First-principles data

| Crystal | Space group | Functional | Remark | Result |
|---|---|---|---|---|
| film of Ru(0001) (P63/mmc) on Al2O3(0001) (R-3c), coincidence cell 3 | - | r²SCAN+rVV10 | this method failed a lab check: work of separation | work of separation W_sep 1.29 J/m2 |
| film of LiI(100) (Fm-3m) on InAs(100) (F-43m) | - | r²SCAN+rVV10 | - | work of separation W_sep 0.530 J/m2; shortest distance across the interface 2.72 Å; dipole-induced potential shift at the interface -0.369 eV |
| LaYO3(100) (Pnma)/CuAlTe2(110) (I-42d) heterojunction | - | r²SCAN+rVV10 with HSE06 band edges | - | valence band offset Ev(LaYO3) − Ev(CuAlTe2) -2.63 eV; conduction band offset Ec(LaYO3) − Ec(CuAlTe2) 1.61 eV |
| GaAl5O9 | P-3, no. 147 | DFT-r2SCAN | - | bulk modulus 253 GPa |
| fluorite-type NiSi2 | - | DFT-r2SCAN | - | energy liberated by reaction with solid Al 0.76 eV per Al atom; first-step mass gain due to Al uptake 11.7 % |
| CuAl(001) (C2/m) on a K2Te(110) (Fm-3m) substrate, coincidence cell 2 | - | r²SCAN+rVV10 with HSE06 band edges | this method failed a lab check: a barrier's change between two metals on one substrate | Ec − EF at the interface 1.02 eV; EF − Ev at the interface 1.76 eV |
| film of Bi2MgO6(100) (P42/mnm) on Ga2O3(10-11) (R-3c) | - | r²SCAN+rVV10 | - | work of separation W_sep 1.31 J/m2; shortest distance across the interface 1.99 Å; dipole-induced potential shift at the interface -0.624 eV |
| InAs/InxAl1−xSb (x = 0.25) heterostructure, coherently strained to (001)-oriented In0.875Al0.125As | - | HSE06 with spin–orbit coupling | - | conduction band offset Ec(In0.25Al0.75Sb) − Ec(InAs) 1.28 eV; valence band offset Ev(InAs) − Ev(In0.25Al0.75Sb) -0.445 eV; computed band gap Eg of InAs 0.308 eV; computed band gap Eg of In0.25Al0.75Sb 1.14 eV |
| Ti2SiC | R-3m | DFT-r2SCAN | - | bulk modulus 166 GPa |
| SnNb2O6(100) (C2/c)/ZrO2(110) (Fm-3m) heterojunction | - | r²SCAN+rVV10 with HSE06 band edges | - | valence band offset Ev(SnNb2O6) − Ev(ZrO2) 1.48 eV; conduction band offset Ec(SnNb2O6) − Ec(ZrO2) -1.03 eV |
| Rh(001) on Pb-ended PbTiO3(100) (tetragonal perovskite structure) | - | r²SCAN+rVV10 | - | equilibrium interfacial distance d0 2.23 Å |
| HfPt/a-SiO2 | - | r²SCAN with HSE06 band edges | a learned potential made the glass; doubtful | EF − Ev at the interface 5.23 eV |
| film of Pt(100) (Fm-3m) on NaF(100) (Fm-3m) | - | r²SCAN+rVV10 | - | shortest distance across the interface 2.44 Å; dipole-induced potential shift at the interface 1.75 eV |
| P63/m Nb3Te4(11-20) on P21/m V2O5(001) | - | r²SCAN+rVV10 | this method failed a lab check: work of separation | work of separation W_sep 1.07 J/m2 |
| GaAs1−xPx (x = 0.0625)/GaAs heterostructure, coherently strained to (001)-oriented GaAs | - | HSE06 with spin–orbit coupling | - | conduction band offset Ec(GaAs) − Ec(GaAs0.9375P0.0625) -0.0267 eV; valence band offset Ev(GaAs0.9375P0.0625) − Ev(GaAs) -0.0234 eV; computed band gap Eg of GaAs0.9375P0.0625 1.35 eV; computed band gap Eg of GaAs 1.30 eV |
| film of Sb2Te2Se(0001) (R-3m) on Si2N2O(110) (Cmc21) | - | r²SCAN+rVV10 | - | work of separation W_sep 0.533 J/m2; shortest distance across the interface 2.51 Å; dipole-induced potential shift at the interface -1.27 eV |
| Fm-3m TaN(100) on Fd-3m C(111) | - | r²SCAN+rVV10 | - | shortest distance across the interface 1.49 Å |
| TiV8Zn3Ga2C4 | P-6m2 | DFT-r2SCAN | - | bulk modulus 169 GPa |
| film of SiO2(101) (I-42d) on C(111) (Fd-3m) | - | r²SCAN+rVV10 | - | shortest distance across the interface 1.41 Å |
| Si/Si0.84375Ge0.15625 on Si0.75Ge0.25(001) | - | HSE06 with spin–orbit coupling | - | conduction band offset Ec(Si0.84375Ge0.15625) − Ec(Si) 0.127 eV; valence band offset Ev(Si) − Ev(Si0.84375Ge0.15625) -0.0784 eV; computed band gap Eg of Si 0.961 eV; computed band gap Eg of Si0.84375Ge0.15625 1.01 eV |
| PdIn on top of BeTe(110) | - | DFT-r2SCAN | - | γ_int 0.827 J/m2 |
| film of NiSi(001) (Pnma) on PtSi(101) (Pnma) | - | r²SCAN+rVV10 | - | work of separation W_sep 2.79 J/m2; shortest distance across the interface 2.29 Å; contact potential difference V_CPD -0.460 eV |
| film of ZrB2(10-11) (P6/mmm) on ZrO2(11-1) (P21/c) | - | r²SCAN+rVV10 | - | shortest distance across the interface 1.46 Å; dipole-induced potential shift at the interface -0.0754 eV |
| Ti2GaN | P63/mmc | r²SCAN+rVV10 | - | interfacial adhesion work W_adh with Zn(0001) at the r²SCAN+rVV10 level 2.05 J/m2; interface energy with Zn(0001) (r2SCAN+rVV10) 1.04 J/m2; wetting ratio with the zinc (0001) surface calculated using r2SCAN with the rVV10 van der Waals correction 1.72 |
| film of ThO2(110) (Fm-3m) on SrTiO3(110) (Pm-3m) | - | r²SCAN+rVV10 | - | work of separation W_sep 1.24 J/m2; shortest distance across the interface 2.40 Å; dipole-induced potential shift at the interface -0.755 eV |
| film of ZnTe(110) (F-43m) on CaMg2N2(0001) (P-3m1) | - | r²SCAN+rVV10 | - | work of separation W_sep 0.559 J/m2; shortest distance across the interface 1.94 Å; dipole-induced potential shift at the interface 1.30 eV |
| film of NaI(100) (Fm-3m) on CdTe(110) (F-43m) | - | r²SCAN+rVV10 | - | work of separation W_sep 0.255 J/m2; shortest distance across the interface 3.17 Å; dipole-induced potential shift at the interface -0.579 eV |
| film of Te(10-10) (P3121) on InVO4(010) (Cmcm) | - | r²SCAN+rVV10 | - | work of separation W_sep 0.461 J/m2; shortest distance across the interface 2.97 Å; dipole-induced potential shift at the interface -1.19 eV |
| GaN with an a-Si0.7P0.3O2.15 overlayer | - | dielectric-dependent PBE0 | a learned potential made the glass | computed band-gap energy of the gate insulator 9.37 eV |
| CuAl2(110) (I4/mcm) on a BiTaO4(010) (Pnna) substrate | - | r²SCAN+rVV10 with HSE06 band edges | this method failed a lab check: a barrier's change between two metals on one substrate | Ec − EF at the interface 1.51 eV; EF − Ev at the interface 2.70 eV |
| Al(111) (Fm-3m) on an AlSb(111)B (F-43m) substrate, coincidence cell 3 | - | r²SCAN+rVV10 with HSE06 band edges | this method failed a lab check: a barrier's change between two metals on one substrate | Ec − EF at the interface 1.17 eV; EF − Ev at the interface 0.386 eV |
| R-3m Ba2NF(0001) on I222 Ag2BaSnS4(010) | - | r²SCAN+rVV10 | - | work of separation W_sep 0.882 J/m2; shortest distance across the interface 2.58 Å; dipole-induced potential shift at the interface -1.20 eV |